Relaxed structures from a DFT study of these cases:
- an O vacancy with 2 N in place of 2 O beside it near the interface of amorphous HfO2 on amorphous In2O3
- an O vacancy near the interface of amorphous HfO2 on amorphous In2O3

They can include metastable forms and reference structures, such as a clean host or a free molecule. Learned potentials proposed many of the starting structures, and made any amorphous part.

A periodic cell (Hf40In52N2O155, charge +5, net moment 1 μB), relaxed in r2SCAN:
249
Lattice="11 0 0 0 11 0 0 0 26.2338" pbc="T T T"
O 10.846 9.548 0.068
Hf 5.268 5.513 0.207
O 5.805 9.556 0.254
O 9.511 7.275 0.408
Hf 7.736 8.254 0.384
O 1.047 0.857 0.541
O 10.905 4.599 0.456
In 9.77 0.299 0.564
O 7.691 0.899 0.635
O 3.691 6.614 0.59
O 2.704 3.779 0.939
In 1.63 5.813 0.881
O 2.816 9.726 1.228
In 5.691 0.428 1.343
In 0.764 2.906 1.327
O 3.736 1.362 1.547
In 4.379 8.384 1.522
O 9.892 2.025 1.817
O 8.643 9.521 1.766
O 6.484 7.589 1.932
In 7.925 2.919 1.974
O 5.464 4.771 2.024
In 10.627 8.508 2.023
O 1.391 7.459 2.265
In 2.132 0.242 2.494
O 6.069 2.131 2.554
In 4.141 3.168 2.657
O 1.022 4.925 2.903
O 8.154 4.734 3.111
O 0.184 10.334 3.187
O 5.54 10.257 3.202
O 1.362 2.063 3.262
In 6.401 6.016 3.428
In 7.343 9.145 3.365
In 10.085 5.388 3.528
O 4.176 7.54 3.478
O 9.792 7.466 3.689
In 10.272 1.431 3.841
In 2.298 6.572 3.898
O 8.246 1.989 3.999
O 3.457 4.575 4.202
In 6.338 1.003 4.455
O 2.689 10.623 4.485
O 4.323 2.058 4.579
O 10.386 3.495 4.645
In 1.522 3.691 4.657
O 6.975 7.596 4.667
In 4.211 9.124 4.856
O 7.839 10.432 4.926
In 0.838 9.755 5.166
In 8.282 3.652 5.365
O 6.372 5.032 5.353
O 2.185 8.143 5.462
In 8.88 7.558 5.591
O 10.661 0.573 5.713
O 1.293 5.64 5.669
In 4.774 3.755 5.782
O 9.226 5.539 5.78
In 3.196 0.994 6.045
O 6.683 2.452 6.093
O 5.118 10.749 6.107
O 10.31 8.913 6.435
O 1.762 2.738 6.525
O 4.592 7.92 6.597
In 8.957 10.636 6.613
In 6.049 6.399 6.962
In 2.718 6.71 7.008
In 10.761 4.998 7.088
O 7.6 7.936 7.223
O 4.224 5.198 7.326
O 1.923 0 7.42
O 4.191 2.373 7.419
O 9.656 3.136 7.447
In 0.281 1.584 7.544
In 6 1.352 7.674
In 5.778 9.373 7.736
O 7.438 10.817 8.056
O 1.56 5.219 8.279
In 2.837 3.601 8.443
O 10.228 6.715 8.419
O 10.171 10.968 8.418
O 7.231 5.202 8.519
In 10.956 8.913 8.492
O 1.868 7.774 8.866
O 4.769 10.951 8.871
O 5.786 7.742 9.017
In 8.181 7.104 9.057
In 8.56 3.417 9.307
In 2.723 0.348 9.355
O 1.441 2.114 9.386
O 6.57 2.443 9.381
N 2.452 8.596 9.806
O 9.353 8.812 9.845
In 5.797 4.531 9.926
O 10.301 4.299 9.988
In 0.555 5.953 9.966
O 1.575 9.606 9.986
In 8.671 10.805 10.009
O 3.873 3.902 10.239
In 5.647 0.905 10.627
O 9.249 1.75 10.639
O 6.773 10.118 10.832
In 5.737 8.161 10.992
In 0.318 2.829 11.123
O 7.613 7.154 11.083
O 3.659 0.818 11.166
O 7.472 4.144 11.232
O 5.241 6.08 11.365
O 1.458 4.904 11.607
O 0.194 7.287 11.566
In 9.275 8.072 11.926
In 3.477 5.202 12.007
O 6.538 1.351 12.434
O 8.995 10.079 12.352
In 8.26 2.568 12.455
In 7.181 5.654 12.649
O 1.268 1.926 12.838
In 3.335 2.012 12.771
O 10.154 3.512 12.809
In 1.603 7.924 12.923
O 5.555 8.853 12.959
In 6.982 10.432 13.091
O 4.35 3.735 13.186
In 10.784 5.41 13.156
O 8.991 6.461 13.228
O 1.278 9.861 13.232
O 3.205 6.813 13.538
In 10.351 10.589 13.865
O 9.394 1.458 14.009
O 7.288 3.494 14.191
O 5.81 5.929 14.201
O 3.985 1.005 14.438
O 1.213 4.372 14.472
O 0.495 6.893 14.453
Hf 0.251 2.592 14.618
Hf 4.953 7.833 14.656
In 2.468 10.587 14.807
Hf 5.401 4.039 14.944
O 9.417 9.137 15.031
O 7.12 0.172 15.087
O 0.657 0.465 15.269
Hf 8.115 2.134 15.626
Hf 2.217 5.838 15.566
O 6.645 8.221 15.612
O 9.736 3.457 15.68
N 4.035 9.527 15.669
O 3.546 4.098 15.87
Hf 5.134 0.458 16.105
O 9.082 6.095 16.075
O 6.026 2.407 16.231
O 3.928 6.891 16.199
Hf 10.419 7.726 16.151
O 1.48 7.728 16.413
O 9.296 0.735 16.595
O 1.072 2.404 16.565
Hf 8.266 10.021 16.636
O 6.081 5.055 16.656
Hf 7.242 6.797 16.866
O 1.651 5.12 17.31
Hf 3.092 8.483 17.268
Hf 0.335 0.569 17.449
O 3.775 1.147 17.36
Hf 9.456 4.576 17.372
O 8.668 8.153 17.387
O 10.541 9.615 17.355
O 6.316 10.388 17.397
O 8.144 3.004 17.55
Hf 2.64 3.247 17.512
O 1.979 10.237 17.759
Hf 6.416 3.819 18.139
O 10.713 6.843 18.116
O 7.851 5.379 18.45
O 4.487 3.304 18.523
O 6.428 7.567 18.563
O 10.717 4.227 18.808
O 4.168 9.262 18.845
O 1.669 1.602 18.923
O 8.321 10.156 18.876
O 10.221 1.39 19.016
O 2.698 7.099 19.123
Hf 9.996 8.617 19.122
Hf 3.204 0.237 19.165
Hf 1.044 5.884 19.3
Hf 6.288 9.548 19.27
O 2.228 4.014 19.52
O 5.194 0.213 19.785
Hf 0.35 2.822 20.061
O 6.002 4.583 20.113
O 8.752 7.467 20.088
Hf 6.994 6.518 20.308
Hf 8.907 0.57 20.352
Hf 4.072 3.621 20.474
O 10.491 10.101 20.451
O 7.233 1.921 20.555
O 0.309 7.63 20.582
Hf 3.504 8.197 20.567
O 2.394 9.999 20.72
O 5.422 7.835 20.813
O 3.556 1.691 20.894
O 0.311 5.065 21.131
O 7.084 10.233 21.103
O 8.474 5.188 21.21
O 9.668 2.456 21.252
Hf 5.717 0.854 21.609
Hf 7.442 3.599 21.761
O 3.26 4.844 21.832
Hf 9.791 6.62 21.877
Hf 0.768 9.321 21.945
O 1.181 2.617 21.952
O 5.393 2.893 22.182
O 7.695 7.552 22.167
O 2.519 7.873 22.259
O 9.102 0.215 22.354
Hf 2.596 1.185 22.738
O 9.925 8.585 22.744
O 4.261 10.916 22.688
O 0.78 0.296 22.826
O 6.309 5.15 22.755
Hf 1.26 4.548 22.924
Hf 7.964 9.581 22.908
Hf 10.243 1.76 23.109
O 0.361 6.421 23.353
O 6.75 0.325 23.529
O 8.162 2.909 23.461
Hf 4.415 4.509 23.503
O 6.109 8.815 23.717
O 3.021 2.858 23.769
Hf 6.713 6.839 23.77
O 10.796 3.591 23.952
O 8.925 6.264 24.008
O 1.085 9.026 24.027
O 4.705 6.439 24.242
Hf 2.604 7.325 24.22
O 2.547 5.274 24.315
Hf 4.994 10.292 24.539
O 2.9 0.472 24.767
Hf 10.399 7.864 24.795
O 9.402 1.139 24.89
O 8.465 8.965 24.853
Hf 7.421 1.777 25.03
O 3.517 8.956 25.02
In 9.421 4.616 25.242
O 4.997 3.877 25.369
O 5.404 1.154 25.513
O 1.205 7.303 25.718
Hf 1.802 10.062 25.742
In 3.524 2.277 25.815
O 6.871 6.542 25.791
O 7.864 3.537 26.133

A periodic cell (Hf40In52N2O155, charge +4), relaxed in r2SCAN:
249
Lattice="11 0 0 0 11 0 0 0 26.2338" pbc="T T T"
O 10.854 9.547 0.088
Hf 5.262 5.515 0.212
O 5.803 9.555 0.262
O 10.923 4.594 0.448
O 9.511 7.278 0.411
Hf 7.742 8.259 0.392
O 1.058 0.859 0.547
In 9.78 0.304 0.557
O 7.702 0.895 0.631
O 3.692 6.619 0.607
O 2.718 3.779 0.947
In 1.631 5.823 0.9
O 2.819 9.719 1.233
In 5.704 0.426 1.35
In 0.775 2.913 1.347
In 4.39 8.386 1.545
O 3.746 1.356 1.555
O 9.905 2.018 1.822
O 8.649 9.521 1.78
In 7.941 2.917 1.977
O 5.473 4.776 2.028
O 6.495 7.592 1.951
In 10.634 8.523 2.053
O 1.387 7.454 2.296
In 2.14 0.234 2.505
O 6.083 2.133 2.551
In 4.153 3.168 2.663
O 1.028 4.914 2.903
O 8.184 4.741 3.071
O 0.204 10.33 3.23
O 5.565 10.257 3.21
O 1.376 2.056 3.273
In 6.454 5.997 3.429
In 7.359 9.131 3.389
In 10.098 5.383 3.548
O 4.166 7.56 3.497
O 9.779 7.462 3.694
In 10.28 1.411 3.847
In 2.301 6.581 3.939
O 8.257 1.99 4.002
O 3.465 4.577 4.208
In 6.354 1.001 4.461
O 2.716 10.621 4.487
O 4.342 2.066 4.578
O 10.399 3.479 4.637
In 1.531 3.69 4.669
O 6.994 7.575 4.689
In 4.227 9.127 4.883
O 7.863 10.426 4.938
In 0.881 9.789 5.247
In 8.325 3.613 5.42
O 6.407 5.014 5.354
O 2.204 8.146 5.524
In 8.916 7.554 5.615
O 10.645 0.574 5.731
O 1.3 5.64 5.673
In 4.788 3.768 5.787
O 9.254 5.529 5.775
In 3.215 1.002 6.047
O 6.696 2.439 6.1
O 5.136 10.756 6.109
O 1.76 2.718 6.528
O 10.348 8.903 6.476
O 4.617 7.934 6.624
In 8.963 10.6 6.645
In 6.082 6.409 6.946
In 10.772 4.99 7.11
In 2.731 6.729 7.087
O 7.635 7.945 7.232
O 4.256 5.218 7.333
O 4.203 2.389 7.401
O 9.625 3.123 7.406
O 1.921 10.955 7.369
In 0.278 1.568 7.552
In 6.002 1.351 7.681
In 5.785 9.378 7.765
O 7.436 10.812 8.074
O 1.585 5.202 8.26
O 10.244 6.721 8.416
O 10.169 10.956 8.434
In 2.842 3.569 8.466
O 7.249 5.208 8.513
In 10.996 8.891 8.551
O 4.755 10.962 8.861
O 5.837 7.736 9.025
In 8.187 7.112 9.083
O 1.91 7.665 9.137
In 8.549 3.411 9.293
In 2.693 0.245 9.357
O 1.456 2.072 9.367
O 6.565 2.443 9.381
O 10.336 4.264 9.879
In 5.796 4.55 9.916
O 9.363 8.792 9.881
In 0.572 5.945 9.96
O 1.422 9.679 10.027
In 8.675 10.788 10.034
N 2.453 8.619 10.062
O 3.898 3.856 10.241
In 5.62 0.917 10.633
O 9.248 1.751 10.626
O 6.757 10.123 10.829
In 5.736 8.153 11.001
In 0.321 2.83 11.098
O 7.608 7.149 11.117
O 3.636 0.755 11.176
O 7.482 4.157 11.212
O 5.205 6.081 11.34
O 1.479 4.829 11.54
O 0.153 7.173 11.649
In 3.471 5.173 12.032
In 9.275 8.058 11.983
In 1.935 8.123 12.216
O 8.985 10.08 12.348
O 6.551 1.359 12.423
In 8.275 2.58 12.435
In 7.195 5.627 12.679
O 1.215 1.858 12.799
In 3.281 1.962 12.773
O 10.162 3.556 12.776
O 5.492 8.883 12.947
In 10.838 5.459 13.13
In 6.966 10.435 13.085
O 4.331 3.672 13.17
O 8.978 6.453 13.273
O 1.248 9.704 13.267
O 3.102 6.872 13.469
In 10.377 10.586 13.832
O 9.4 1.469 13.984
O 5.72 5.91 14.134
O 7.29 3.533 14.161
O 3.941 0.936 14.422
O 1.297 4.317 14.387
Hf 0.26 2.605 14.587
O 0.395 6.723 14.641
Hf 4.9 7.814 14.63
In 2.443 10.461 14.79
Hf 5.363 4.038 14.926
O 9.406 9.164 15.025
O 7.125 0.184 15.075
O 0.679 0.452 15.246
Hf 2.135 5.9 15.497
Hf 8.111 2.159 15.587
O 6.603 8.164 15.568
O 9.743 3.482 15.657
N 4.054 9.517 15.696
O 3.54 4.092 15.853
Hf 5.114 0.454 16.08
O 9.006 6.108 16.107
Hf 10.402 7.724 16.13
O 6.014 2.414 16.188
O 3.871 6.886 16.163
O 1.462 7.828 16.404
O 1.066 2.414 16.543
O 9.308 0.785 16.578
O 6.063 5.078 16.632
Hf 8.297 10.065 16.622
Hf 7.217 6.825 16.888
O 1.633 5.151 17.276
Hf 3.09 8.476 17.274
Hf 0.346 0.585 17.432
O 3.792 1.142 17.363
Hf 9.433 4.585 17.352
O 8.635 8.193 17.39
O 10.512 9.661 17.36
O 6.328 10.396 17.375
O 8.118 3.023 17.516
Hf 2.622 3.293 17.476
O 1.977 10.246 17.777
Hf 6.394 3.842 18.114
O 10.699 6.87 18.102
O 4.466 3.328 18.505
O 7.819 5.383 18.462
O 6.4 7.593 18.598
O 10.701 4.243 18.794
O 1.671 1.625 18.912
O 4.17 9.268 18.869
O 8.319 10.2 18.877
O 10.227 1.405 19.011
O 2.69 7.105 19.116
Hf 9.983 8.634 19.111
Hf 3.201 0.253 19.156
Hf 6.296 9.586 19.238
Hf 1.029 5.898 19.276
O 2.217 4.043 19.507
O 5.199 0.242 19.769
Hf 0.351 2.842 20.047
O 5.99 4.575 20.114
O 8.74 7.484 20.088
Hf 8.918 0.586 20.349
Hf 6.978 6.52 20.318
Hf 4.059 3.629 20.46
O 10.488 10.109 20.453
O 7.239 1.919 20.566
O 0.298 7.642 20.573
Hf 3.496 8.193 20.569
O 2.393 10.018 20.74
O 3.554 1.7 20.893
O 5.372 7.737 20.877
O 0.304 5.08 21.121
O 7.065 10.222 21.105
O 9.673 2.469 21.247
O 8.468 5.196 21.215
Hf 5.716 0.858 21.602
Hf 7.436 3.603 21.759
O 3.252 4.84 21.833
O 1.184 2.626 21.942
Hf 9.785 6.635 21.868
Hf 0.766 9.332 21.942
O 5.391 2.894 22.182
O 7.694 7.557 22.174
O 2.496 7.878 22.259
O 9.098 0.223 22.353
Hf 2.596 1.188 22.732
O 9.921 8.592 22.746
O 4.264 10.922 22.69
O 0.777 0.306 22.833
O 6.308 5.146 22.767
Hf 1.253 4.559 22.91
Hf 7.962 9.587 22.907
Hf 10.243 1.769 23.103
O 0.353 6.428 23.353
O 6.751 0.328 23.533
O 8.161 2.908 23.456
Hf 4.41 4.506 23.501
O 6.111 8.82 23.726
O 3.025 2.852 23.773
Hf 6.704 6.842 23.772
O 10.793 3.6 23.942
O 8.919 6.273 24.018
O 1.078 9.033 24.035
O 4.696 6.439 24.245
Hf 2.597 7.327 24.217
O 2.54 5.276 24.307
Hf 4.993 10.297 24.541
O 2.905 0.47 24.77
Hf 10.396 7.868 24.799
O 9.41 1.147 24.888
O 8.471 8.981 24.863
Hf 7.426 1.778 25.028
O 3.517 8.956 25.014
In 9.429 4.624 25.246
O 4.995 3.88 25.37
O 5.41 1.156 25.519
O 1.206 7.304 25.724
Hf 1.808 10.06 25.747
In 3.527 2.273 25.821
O 6.859 6.555 25.797
O 7.874 3.535 26.132

A periodic cell (Hf40In52N2O155, charge +5, net moment 1 μB), relaxed in r2SCAN:
249
Lattice="11 0 0 0 11 0 0 0 26.2338" pbc="T T T"
O 10.858 9.521 0.08
Hf 5.271 5.545 0.175
O 5.803 9.579 0.24
O 9.495 7.262 0.444
Hf 7.724 8.251 0.394
O 1.008 0.851 0.523
O 3.683 6.663 0.494
In 9.733 0.254 0.58
O 7.656 0.888 0.639
O 2.586 3.793 0.835
O 10.668 4.653 0.761
In 1.688 5.817 0.926
O 2.846 9.809 1.206
In 5.625 0.444 1.336
In 0.728 2.861 1.287
O 3.677 1.431 1.534
In 4.338 8.402 1.522
O 9.858 1.995 1.801
O 8.648 9.51 1.777
In 7.869 2.889 1.944
O 6.411 7.601 1.869
O 5.343 4.798 1.996
In 10.661 8.527 2.06
O 1.488 7.559 2.213
In 2.092 0.272 2.504
O 6.013 2.142 2.535
In 4.083 3.196 2.684
O 1.14 5.032 2.895
In 10.05 5.306 2.912
O 8.04 4.766 3.029
O 0.176 10.347 3.207
O 5.488 10.264 3.179
O 1.322 2.118 3.251
In 6.248 6.093 3.393
In 7.315 9.218 3.363
O 4.19 7.527 3.48
O 9.907 7.287 3.615
In 10.23 1.498 3.853
In 2.232 6.65 3.93
O 8.206 2.058 3.967
O 3.418 4.597 4.234
O 10.307 3.663 4.444
In 6.31 1.069 4.462
O 2.682 10.679 4.468
O 4.316 2.101 4.574
O 7.089 7.602 4.565
In 1.433 3.789 4.661
In 4.184 9.169 4.834
O 7.818 10.529 4.886
In 8.215 3.816 5.203
In 0.853 9.835 5.233
O 6.28 5.112 5.277
O 2.197 8.202 5.448
In 8.973 7.453 5.503
O 10.618 0.619 5.702
O 1.28 5.703 5.731
In 4.727 3.814 5.798
In 3.176 1.07 6.022
O 6.658 2.567 6.063
O 9.013 5.511 6.12
O 5.108 10.812 6.074
O 10.306 8.9 6.402
O 1.72 2.788 6.496
O 4.616 7.959 6.543
In 8.944 10.585 6.592
In 6.079 6.446 6.916
In 2.732 6.747 7.024
In 10.751 5.038 7.141
O 7.607 7.998 7.113
O 1.913 0.051 7.358
O 4.159 2.43 7.431
O 4.248 5.252 7.374
O 9.744 3.144 7.533
In 6.002 1.427 7.635
In 0.267 1.604 7.552
In 5.78 9.43 7.681
O 7.426 10.882 8.012
O 1.55 5.262 8.348
O 10.168 10.975 8.393
In 2.799 3.639 8.481
O 7.209 5.229 8.518
O 10.213 6.747 8.456
In 10.916 8.905 8.552
O 1.884 7.881 8.708
O 4.787 0.021 8.833
In 8.145 7.159 8.967
O 5.805 7.807 8.966
In 2.746 0.388 9.311
In 8.574 3.497 9.303
O 1.439 2.125 9.411
O 6.589 2.472 9.361
N 2.523 8.696 9.613
O 9.191 8.889 9.734
In 5.761 4.537 9.863
O 1.625 9.664 9.898
In 8.627 10.866 9.949
In 0.514 6.009 10.037
O 10.346 4.305 10.069
O 3.862 3.879 10.288
In 5.648 0.965 10.613
O 9.245 1.775 10.651
O 6.745 10.173 10.829
In 5.722 8.233 10.941
O 7.584 7.186 11.006
In 0.222 2.762 11.142
O 3.672 0.793 11.159
O 7.439 4.142 11.223
O 0.135 7.698 11.211
O 5.243 6.127 11.312
O 1.625 5.556 11.735
In 9.242 8.083 11.84
In 3.572 5.214 12.075
O 8.972 10.072 12.366
O 6.533 1.369 12.454
In 8.259 2.581 12.465
In 7.085 5.733 12.525
O 1.296 1.931 12.793
In 3.379 1.964 12.775
In 1.402 7.473 12.818
O 10.158 3.539 12.859
O 5.577 8.812 12.964
In 6.975 10.428 13.082
O 4.396 3.684 13.197
O 8.846 6.538 13.216
O 1.217 9.489 13.319
O 3.196 6.786 13.726
In 10.389 10.49 13.846
O 9.444 1.409 14.022
In 10.07 5.178 14.113
O 7.37 3.488 14.237
O 5.806 5.886 14.179
O 3.96 0.884 14.42
Hf 0.33 2.486 14.598
O 1.2 4.298 14.57
O 0.38 6.745 14.55
Hf 4.935 7.786 14.667
In 2.491 10.355 14.684
Hf 5.449 4.013 14.946
O 7.143 0.15 15.101
O 9.434 9.112 15.079
O 0.745 0.385 15.225
Hf 2.252 5.795 15.546
Hf 8.143 2.071 15.62
O 9.778 3.497 15.633
O 6.662 8.175 15.622
N 4.075 9.477 15.708
O 3.588 4.056 15.868
O 9.139 6.042 16.034
Hf 5.125 0.407 16.101
O 6.059 2.366 16.23
Hf 10.49 7.749 16.201
O 3.996 6.844 16.286
O 1.541 7.721 16.387
O 9.346 0.702 16.602
O 1.082 2.342 16.575
Hf 8.294 9.99 16.645
O 6.144 5.018 16.653
Hf 7.242 6.792 16.882
O 1.708 5.094 17.34
Hf 3.148 8.426 17.298
Hf 0.396 0.525 17.449
O 3.81 1.118 17.382
Hf 9.477 4.549 17.431
O 8.7 8.102 17.4
O 10.581 9.578 17.39
O 6.336 10.355 17.405
O 8.198 2.968 17.537
Hf 2.661 3.218 17.506
O 2.01 10.192 17.807
Hf 6.45 3.772 18.131
O 10.741 6.795 18.13
O 4.511 3.301 18.511
O 7.894 5.345 18.454
O 6.442 7.534 18.584
O 10.751 4.178 18.826
O 1.7 1.57 18.931
O 4.199 9.23 18.888
O 8.351 10.123 18.884
O 10.267 1.341 19.035
Hf 3.229 0.204 19.177
O 2.725 7.071 19.167
Hf 10.02 8.585 19.152
Hf 1.091 5.842 19.312
Hf 6.313 9.53 19.278
O 2.251 3.964 19.535
O 5.223 0.195 19.795
Hf 0.386 2.779 20.079
O 6.048 4.544 20.1
O 8.767 7.434 20.091
Hf 7.011 6.487 20.337
Hf 8.937 0.542 20.363
O 7.261 1.894 20.549
Hf 4.103 3.599 20.467
O 10.504 10.064 20.486
O 0.328 7.604 20.601
Hf 3.529 8.173 20.608
O 2.417 9.984 20.762
O 3.575 1.68 20.902
O 5.441 7.784 20.852
O 0.344 5.027 21.137
O 7.112 10.212 21.113
O 8.512 5.165 21.217
O 9.682 2.442 21.264
Hf 5.74 0.837 21.618
Hf 7.484 3.569 21.753
O 3.29 4.833 21.812
Hf 9.824 6.599 21.884
O 1.164 2.586 21.994
Hf 0.791 9.297 21.978
O 5.434 2.878 22.183
O 7.735 7.542 22.174
O 2.537 7.856 22.299
O 9.126 0.208 22.373
Hf 2.608 1.161 22.737
O 6.34 5.15 22.722
O 4.281 10.905 22.695
O 9.947 8.565 22.769
O 0.789 0.265 22.863
Hf 1.279 4.527 22.943
Hf 7.992 9.57 22.92
Hf 10.25 1.757 23.137
O 0.371 6.385 23.341
O 6.768 0.314 23.534
O 8.202 2.895 23.466
Hf 4.446 4.506 23.478
O 3.05 2.856 23.732
O 6.131 8.806 23.72
Hf 6.738 6.83 23.763
O 8.947 6.248 24.026
O 10.845 3.579 24.07
O 1.096 8.982 24.071
O 4.737 6.433 24.231
O 2.586 5.26 24.294
Hf 2.617 7.309 24.264
Hf 5.01 10.276 24.548
O 2.893 0.495 24.76
Hf 10.398 7.841 24.82
O 9.398 1.115 24.909
O 8.475 8.957 24.87
Hf 7.419 1.758 25.028
O 3.512 8.969 25.029
In 9.4 4.618 25.286
O 4.997 3.893 25.361
O 5.391 1.162 25.498
O 1.157 7.171 25.706
Hf 1.799 10.1 25.735
In 3.527 2.308 25.786
O 6.909 6.522 25.776
O 7.829 3.526 26.118

A periodic cell (Hf40In52N2O155, charge +6), relaxed in r2SCAN:
249
Lattice="11 0 0 0 11 0 0 0 26.2338" pbc="T T T"
O 10.843 9.52 0.065
Hf 5.265 5.53 0.165
O 5.796 9.572 0.248
O 9.485 7.259 0.447
Hf 7.708 8.247 0.383
O 0.997 0.843 0.525
O 3.675 6.641 0.504
In 9.719 0.247 0.584
O 7.642 0.894 0.653
O 2.575 3.776 0.833
O 10.655 4.645 0.752
In 1.677 5.797 0.897
O 2.83 9.799 1.21
In 5.614 0.438 1.338
In 0.714 2.849 1.269
O 3.671 1.423 1.537
In 4.325 8.392 1.5
O 9.844 1.994 1.806
O 8.626 9.503 1.773
In 7.851 2.875 1.945
O 6.401 7.597 1.875
O 5.335 4.778 1.989
In 10.63 8.501 2.02
O 1.459 7.545 2.192
In 2.083 0.268 2.493
O 5.998 2.129 2.562
In 4.069 3.187 2.679
O 1.133 5.017 2.882
In 10.041 5.298 2.886
O 8.031 4.753 3.035
O 1.31 2.108 3.249
O 0.146 10.336 3.161
O 5.463 10.26 3.193
In 7.284 9.196 3.347
In 6.231 6.074 3.38
O 4.169 7.522 3.47
O 9.892 7.276 3.61
In 10.225 1.51 3.851
In 2.223 6.631 3.883
O 8.196 2.042 3.992
O 3.412 4.58 4.237
O 10.295 3.668 4.446
In 6.291 1.047 4.466
O 2.639 10.661 4.481
O 4.283 2.07 4.591
In 1.422 3.776 4.647
O 7.042 7.587 4.57
In 4.17 9.157 4.827
O 7.785 10.503 4.882
In 0.793 9.772 5.126
In 8.199 3.814 5.192
O 6.265 5.079 5.263
O 2.169 8.181 5.423
In 8.931 7.432 5.478
O 10.652 0.607 5.693
O 1.253 5.683 5.715
In 4.721 3.765 5.795
In 3.141 1.044 6.028
O 6.624 2.548 6.076
O 8.981 5.503 6.148
O 5.075 10.775 6.095
O 10.258 8.898 6.352
O 1.711 2.826 6.516
O 4.593 7.915 6.541
In 8.939 10.632 6.554
In 6.077 6.412 6.89
In 2.747 6.699 6.924
In 10.745 5.038 7.136
O 7.581 7.975 7.114
O 4.228 5.199 7.339
O 1.936 0.099 7.471
O 4.104 2.358 7.514
O 9.75 3.14 7.538
In 0.275 1.611 7.565
In 5.994 1.412 7.66
In 5.802 9.406 7.669
O 7.445 10.882 7.999
O 1.571 5.413 8.364
O 10.179 10.961 8.386
In 2.793 3.738 8.458
O 7.18 5.215 8.517
O 10.203 6.756 8.459
O 1.917 8.131 8.511
In 10.796 8.883 8.467
O 4.846 10.988 8.882
In 8.102 7.136 8.97
O 5.791 7.812 8.988
In 2.876 0.639 9.272
In 8.563 3.483 9.304
O 1.431 2.221 9.418
O 6.588 2.467 9.379
N 2.533 8.806 9.409
O 9.152 8.884 9.722
In 5.766 4.534 9.909
O 1.799 9.662 9.91
In 8.636 10.874 9.953
O 10.338 4.298 10.052
In 0.459 5.995 10.079
O 3.838 3.943 10.276
O 9.255 1.779 10.647
In 5.697 0.959 10.662
O 6.786 10.172 10.856
O 7.613 7.174 11.015
In 5.769 8.237 10.967
O 0.211 7.785 11.139
O 3.701 0.878 11.158
In 0.223 2.768 11.161
O 7.454 4.145 11.232
O 5.264 6.138 11.339
O 1.616 5.585 11.748
In 9.286 8.09 11.815
In 3.575 5.242 12.094
O 9.014 10.071 12.357
O 6.572 1.362 12.492
In 8.278 2.588 12.484
In 7.118 5.733 12.553
O 1.3 1.926 12.8
In 3.377 1.996 12.815
In 1.397 7.482 12.839
O 10.168 3.55 12.855
O 5.601 8.826 12.976
In 7.025 10.418 13.115
O 4.422 3.706 13.193
O 8.917 6.532 13.17
O 1.235 9.502 13.305
O 3.209 6.798 13.721
In 10.404 10.494 13.861
O 9.459 1.416 14.029
In 10.088 5.172 14.137
O 7.393 3.511 14.246
O 5.837 5.902 14.197
O 3.971 0.882 14.421
Hf 0.342 2.485 14.616
O 1.217 4.296 14.565
O 0.393 6.748 14.557
Hf 4.946 7.798 14.678
In 2.502 10.355 14.694
Hf 5.465 4.024 14.961
O 7.161 0.155 15.116
O 9.439 9.115 15.08
O 0.759 0.382 15.231
Hf 8.157 2.079 15.634
O 9.796 3.505 15.643
Hf 2.266 5.794 15.559
O 6.673 8.193 15.628
N 4.085 9.482 15.717
O 3.599 4.054 15.868
O 9.136 6.049 16.023
Hf 5.135 0.414 16.11
O 6.071 2.371 16.228
Hf 10.493 7.751 16.209
O 4.005 6.847 16.284
O 1.546 7.719 16.398
O 9.359 0.707 16.607
O 1.093 2.338 16.578
O 6.144 5.021 16.667
Hf 8.301 9.994 16.656
Hf 7.239 6.798 16.886
O 1.716 5.09 17.341
Hf 3.152 8.427 17.308
O 3.813 1.123 17.383
Hf 9.484 4.57 17.441
O 8.704 8.101 17.403
O 10.586 9.575 17.395
O 6.342 10.364 17.411
Hf 0.402 0.524 17.46
O 8.21 2.979 17.542
Hf 2.672 3.213 17.514
O 2.016 10.191 17.81
Hf 6.459 3.774 18.144
O 10.732 6.774 18.127
O 4.521 3.299 18.514
O 7.898 5.354 18.46
O 6.442 7.54 18.588
O 10.759 4.173 18.825
O 1.705 1.571 18.934
O 4.203 9.231 18.895
O 8.355 10.123 18.888
O 10.271 1.336 19.044
Hf 3.233 0.204 19.184
O 2.726 7.074 19.165
Hf 10.021 8.582 19.157
Hf 1.095 5.837 19.315
Hf 6.315 9.534 19.281
O 2.257 3.963 19.536
O 5.226 0.2 19.794
Hf 0.385 2.777 20.084
O 6.051 4.544 20.106
O 8.768 7.433 20.095
Hf 7.01 6.487 20.341
Hf 8.937 0.542 20.369
Hf 4.105 3.598 20.47
O 10.501 10.06 20.49
O 7.261 1.894 20.552
O 0.33 7.598 20.598
Hf 3.529 8.171 20.611
O 2.417 9.986 20.767
O 3.577 1.678 20.905
O 5.437 7.774 20.86
O 0.345 5.021 21.137
O 7.109 10.212 21.115
O 8.511 5.162 21.219
O 9.681 2.44 21.273
Hf 5.737 0.838 21.619
Hf 7.484 3.567 21.758
O 3.286 4.828 21.817
Hf 9.824 6.594 21.881
O 1.163 2.58 21.996
Hf 0.789 9.294 21.976
O 5.433 2.876 22.187
O 7.73 7.54 22.175
O 2.535 7.85 22.297
O 9.121 0.204 22.379
Hf 2.603 1.154 22.735
O 6.336 5.147 22.724
O 4.278 10.899 22.695
O 9.944 8.56 22.769
O 0.784 0.259 22.869
Hf 1.276 4.519 22.945
Hf 7.986 9.565 22.919
Hf 10.249 1.748 23.143
O 0.368 6.379 23.341
O 6.762 0.312 23.538
O 8.198 2.903 23.48
Hf 4.443 4.497 23.478
O 3.047 2.848 23.732
O 6.124 8.8 23.725
Hf 6.734 6.825 23.762
O 8.942 6.243 24.028
O 10.846 3.569 24.076
O 1.095 8.974 24.067
O 4.734 6.421 24.241
O 2.58 5.253 24.302
Hf 2.611 7.302 24.258
Hf 5 10.27 24.544
O 2.888 0.483 24.76
Hf 10.391 7.834 24.811
O 9.386 1.114 24.917
O 8.467 8.95 24.867
Hf 7.409 1.754 25.028
O 3.507 8.956 25.04
In 9.381 4.598 25.27
O 4.992 3.877 25.36
O 5.383 1.15 25.504
O 1.15 7.173 25.703
Hf 1.789 10.088 25.729
In 3.521 2.297 25.78
O 6.902 6.515 25.779
O 7.812 3.524 26.127
